- SbAs3Te6(20-5) surface (space group #11): r²SCAN+D4 surface energy σ 0.2 J/m²
- Sc5Sb4Se (space group Immm): r²SCAN+rVV10 shear modulus G 46 GPa, Young's modulus E 114 GPa
- spinel MnCr2O4: r²SCAN+U+rVV10 enthalpy of formation -2.3 eV atom⁻¹
- Gd2Zr2O7 (space group #227), gap: HSE06, wavelength: 589, thickness: 500: r²SCAN with independent particles and HSE06's gap, at 589 nm refractive index n at 589 nm (below the direct band gap) 2.085, birefringence Δn at 589 nm for a photon energy below the direct gap 0.000
- NbRhSi (space group #62): r2SCAN enthalpy of formation -0.9 eV atom⁻¹
- NbPt2 (space group Immm), (110) surface: r2SCAN surface energy σ 2.0 J/m²
- Y4As3 (space group #166): r²SCAN+D4 maximum magnetic moment on an individual atom 0.06 Bohr magnetons, magnetization 0.00 T, magnitude of the spin polarization at the Fermi level 0.00 %, energy of the lowest non-ferromagnetic order relative to the ferromagnetic state -5 meV per magnetic atom
- Ti2SnO6 (space group P-31m): HSE06 with independent particles, at long wavelengths static-limit birefringence Δn(0) at the HSE06 independent-particle level 0.124, independent-particle refractive index n(λ → ∞) from the HSE06 band structure 2.19
- Ba2Ti6O11N2 (space group Cm): r²SCANh, of the electrons alone, at long wavelengths double refraction 0.319, refractive index 2.318
- Cd2TeS (space group P3m1): r²SCAN+rVV10 enthalpy of formation -0.6 eV atom⁻¹
- La3Zn3Ga2 (space group Cmcm): r2SCAN mean imaginary relative permittivity ε″ due to interband transitions in the 800–2500 nm range 38.7, ⟨σ_abs⟩/V over the 700–1350 nm band for a small sphere in H₂O 4.7 μm² per μm³, ⟨σ_abs⟩/V over the 400–700 nm band for a small sphere in H₂O 15.5 μm² per μm³
- Ag3TiSe4 (space group #215), gap: HSE06, wavelength: 193, period: 100, width: 30, height: 150: an index that was given by hand (remark: with an index that was given by hand) extinction ratio of the wire grid at 193 nm 17.3 dB, WGP transmittance at 193 nm 28 %, index of refraction of the film at 193 nm 1.59, optical constant k of the film at 193 nm 1.15